Computed values

[r2SCAN shifted to the HSE06 gap] monoclinic Au2 Cs3 O4 (C2, No. 5): E_onset (direct absorption, α = 1/μm) = 2.96 eV, calculated E_onset − E_g = 0.07 eV, E_onset (direct absorption, α = 10/μm) = 4.21 eV, α_dir(589 nm) = 0.00 per μm, ideal solar conversion efficiency of a 0.5 micron thick PV cell without phonon-assisted absorption = 4.0 %
[r2SCAN+rVV10 shifted to the HSE06 gap] K3Sc3NpS8 (R-3m): E_onset (direct absorption, α = 1/μm) = 3.43 eV, calculated E_onset − E_g = 0.59 eV, E_onset (direct absorption, α = 10/μm) = 4.18 eV, α_dir(589 nm) = 0.00 per μm, ideal solar conversion efficiency of a 0.5 micron thick PV cell without phonon-assisted absorption = 1.6 %
[r2SCAN+U shifted to the HSE06 gap] AcNiF6 (C2/m): E_onset (direct absorption, α = 1/μm) = 3.02 eV, calculated E_onset − E_g = 0.36 eV, E_onset (direct absorption, α = 10/μm) = 4.88 eV, α_dir(589 nm) = 0.00 per μm, ideal solar conversion efficiency of a 0.5 micron thick PV cell without phonon-assisted absorption = 3.7 %
[r2SCAN shifted to the HSE06 gap] trigonal O14 P2 Pb3 Po1 Zn3 (P321, No. 150): E_onset (direct absorption, α = 1/μm) = 3.60 eV, calculated E_onset − E_g = 0.09 eV, E_onset (direct absorption, α = 10/μm) = 3.70 eV, α_dir(589 nm) = 0.00 per μm, ideal solar conversion efficiency of a 0.5 micron thick PV cell without phonon-assisted absorption = 0.9 %
[r2SCAN shifted to the HSE06 gap] trigonal Ac1 Al1 O6 W1 (P-31c, No. 163): E_onset (direct absorption, α = 1/μm) = 5.04 eV, calculated E_onset − E_g = 0.56 eV, E_onset (direct absorption, α = 10/μm) = 5.21 eV, α_dir(589 nm) = 0.00 per μm, ideal solar conversion efficiency of a 0.5 micron thick PV cell without phonon-assisted absorption = 0.0 %
[r2SCAN shifted to the HSE06 gap with spin–orbit coupling] hexagonal Ca1 H1 I1 S1 (P6_3mc, No. 186): E_onset (direct absorption, α = 1/μm) = 5.00 eV, calculated E_onset − E_g = 0.51 eV, E_onset (direct absorption, α = 10/μm) = 5.31 eV, α_dir(589 nm) = 0.00 per μm, ideal solar conversion efficiency of a 0.5 micron thick PV cell without phonon-assisted absorption = 0.0 %
[r2SCAN shifted to the HSE06 gap] triclinic Ba1 Cu2 O8 P2 (P-1, No. 2): E_onset (direct absorption, α = 1/μm) = 3.99 eV, calculated E_onset − E_g = 0.04 eV, E_onset (direct absorption, α = 10/μm) = 4.28 eV, α_dir(589 nm) = 0.00 per μm, ideal solar conversion efficiency of a 0.5 micron thick PV cell without phonon-assisted absorption = 0.0 %
[r2SCAN+rVV10 shifted to the HSE06 gap] C6H12ClCuNO5 (Cc): E_onset (direct absorption, α = 1/μm) = 4.03 eV, calculated E_onset − E_g = 0.28 eV, E_onset (direct absorption, α = 10/μm) = 5.24 eV, α_dir(589 nm) = 0.00 per μm, ideal solar conversion efficiency of a 0.5 micron thick PV cell without phonon-assisted absorption = 0.0 %
[r2SCAN shifted to the HSE06 gap] monoclinic O8 Rb1 Rh1 S2 (C2/m, No. 12): E_onset (direct absorption, α = 1/μm) = 3.89 eV, calculated E_onset − E_g = 0.45 eV, E_onset (direct absorption, α = 10/μm) = 5.13 eV, α_dir(589 nm) = 0.00 per μm, ideal solar conversion efficiency of a 0.5 micron thick PV cell without phonon-assisted absorption = 0.1 %
[r2SCAN+U+rVV10 shifted to the HSE06 gap] monoclinic Al2 Br2 I6 Mn1 (C2/m, No. 12): E_onset (direct absorption, α = 1/μm) = 4.22 eV, calculated E_onset − E_g = 0.45 eV, E_onset (direct absorption, α = 10/μm) = 4.59 eV, α_dir(589 nm) = 0.00 per μm, ideal solar conversion efficiency of a 0.5 micron thick PV cell without phonon-assisted absorption = 0.0 %
[r2SCAN+U+rVV10 shifted to the HSE06 gap] orthorhombic Cl8 K5 Ti1 (Cmmm, No. 65): E_onset (direct absorption, α = 1/μm) = 4.74 eV, calculated E_onset − E_g = 1.83 eV, E_onset (direct absorption, α = 10/μm) = 5.08 eV, α_dir(589 nm) = 0.00 per μm, ideal solar conversion efficiency of a 0.5 micron thick PV cell without phonon-assisted absorption = 0.0 %
[r2SCAN+rVV10 shifted to the HSE06 gap] PtP2O6F2 (P-3): E_onset (direct absorption, α = 1/μm) = 4.47 eV, calculated E_onset − E_g = 0.05 eV, E_onset (direct absorption, α = 10/μm) = 4.60 eV, α_dir(589 nm) = 0.00 per μm, ideal solar conversion efficiency of a 0.5 micron thick PV cell without phonon-assisted absorption = 0.0 %
[r2SCAN shifted to the HSE06 gap] monoclinic Be1 F6 Gd1 K1 (P2_1/m, No. 11): E_onset (direct absorption, α = 1/μm) = 9.86 eV, calculated E_onset − E_g = 0.26 eV, E_onset (direct absorption, α = 10/μm) = 10.02 eV, α_dir(589 nm) = 0.00 per μm, ideal solar conversion efficiency of a 0.5 micron thick PV cell without phonon-assisted absorption = 0.0 %
[r2SCAN shifted to the HSE06 gap] P-phase NaNbO3 (Pbcm): E_onset (direct absorption, α = 1/μm) = 4.26 eV, calculated E_onset − E_g = 0.39 eV, E_onset (direct absorption, α = 10/μm) = 4.50 eV, α_dir(589 nm) = 0.00 per μm, ideal solar conversion efficiency of a 0.5 micron thick PV cell without phonon-assisted absorption = 0.0 %
[r2SCAN+rVV10 shifted to the HSE06 gap] orthorhombic Fr1 Gd1 Hg1 S3 (Cmcm, No. 63): E_onset (direct absorption, α = 1/μm) = 2.99 eV, calculated E_onset − E_g = 0.06 eV, E_onset (direct absorption, α = 10/μm) = 3.74 eV, α_dir(589 nm) = 0.00 per μm, ideal solar conversion efficiency of a 0.5 micron thick PV cell without phonon-assisted absorption = 4.7 %
[r2SCAN shifted to the HSE06 gap] GaOF (P41212): E_onset (direct absorption, α = 1/μm) = 5.47 eV, calculated E_onset − E_g = 0.39 eV, E_onset (direct absorption, α = 10/μm) = 6.45 eV, α_dir(589 nm) = 0.00 per μm, ideal solar conversion efficiency of a 0.5 micron thick PV cell without phonon-assisted absorption = 0.0 %